Computed values

With r2SCAN, we obtain for a La atom occupying a Ge lattice site (LaGe) in rutile germanium oxide a shortest La–O bond length, q = 0 of 2.12 Å, a La off-site displacement, q = 0 of 0.48 Å, a shortest La–O bond length, q = -1 of 2.16 Å and a La off-site displacement, q = -1 of 0.42 Å.